DFT results

trigonal GaAl5 (P-3m1, no. 164), neutral Al antisite on the Ga site (AlGa), 24-atom cell, Ga-rich; SCAN (remark: doubtful: it includes the strain energy of another functional's geometry); energy of formation -0.19 eV
rhombohedral Ru2CoNi2Al3 (R3m, no. 160), neutral Ru vacancy (VRu) (8-fold site), 32-atom cell, from the pure elements; r2SCAN meta-GGA; energy of formation 1.05 eV
monoclinic As2Te5 (C2/m, no. 12), neutral Te vacancy (VTe) (2-fold site), 35-atom cell, As-rich; HSE06+D3(BJ) (remark: doubtful: it includes the strain energy of another functional's geometry); energy of formation 1.33 eV
tetragonal Hg2Zn5Te7 (I-4m2, no. 119), neutral Zn vacancy (VZn) (site 1 of 3), 28-atom cell, from the pure elements; DFT (PBEsol); energy of formation 2.10 eV
tetragonal SrPdRhGe2 (P4/nmm, no. 129), neutral Ge antisite on the Pd site (GePd), 30-atom cell, from the pure elements; r2SCAN meta-GGA (remark: doubtful); energy of formation 0.82 eV
monoclinic HfSeTe (C2/m, no. 12), neutral Hf self-interstitial (Hf_{i}), 36-atom cell, from the pure elements; PET-OMat-S (machine-learned potential) (remark: doubtful: it includes the strain energy of another functional's geometry); energy of formation -0.69 eV
trigonal CsLaPbF6 (P3, no. 143), neutral Li interstitial defect (Li_{i}), 27-atom cell, from the pure elements; r2SCAN+rVV10; energy of formation 0.16 eV
orthorhombic CuMnZrS4 (Imma, no. 74), neutral Zr vacancy (VZr), 28-atom cell, from the pure elements; HSE06 hybrid DFT (remark: doubtful: it includes the strain energy of another functional's geometry); energy of formation 8.55 eV
monoclinic CaNi4Al8 (C2/m, no. 12), neutral Al vacancy (VAl) (14-fold site), 26-atom cell, from the pure elements; DFT-LDA (remark: doubtful: it includes the strain energy of another functional's geometry); energy of formation 2.03 eV
tetragonal TiNi9Si2 (P4/mmm, no. 123), neutral Ni vacancy (VNi) (site 2 of 4), 48-atom cell, from the pure elements; DFT (PBEsol); energy of formation 1.72 eV
monoclinic ZrRuSi (Cc, no. 9), neutral Zr vacancy (VZr) (9-fold site), 36-atom cell, from the pure elements; MACE-MPA-0 (machine-learned potential); energy of formation 3.87 eV
Sr2NbO4 (I4/mmm), neutral Ar interstitial, 35-atom cell, from the pure elements; OFR2 (remark: doubtful: it includes the strain energy of another functional's geometry); energy of formation 2.33 eV
monoclinic Cs3RbAg2Bi2 (Pm, no. 6), neutral Ar interstitial defect (Ar_{i}), 32-atom cell, from the pure elements; PET-OMat-S (machine-learned potential); energy of formation 0.50 eV
monoclinic Ga8AsSb7 (P2, no. 3), neutral Sb vacancy (VSb) (site 1 of 3), 32-atom cell, from the pure elements; mBEEF (remark: doubtful: it includes the strain energy of another functional's geometry); energy of formation 3.36 eV
tetragonal Y8S7 (I4/mmm, no. 139), neutral S vacancy (VS) (site 3 of 3), 30-atom cell, S-rich; SevenNet-l3i5 (machine-learned potential); energy of formation 4.17 eV
trigonal GaB2P3 (P3m1, no. 156), neutral P vacancy (VP) (site 5 of 6), 48-atom cell, from the pure elements; SCAN+rVV10 (remark: doubtful: it includes the strain energy of another functional's geometry); energy of formation 3.57 eV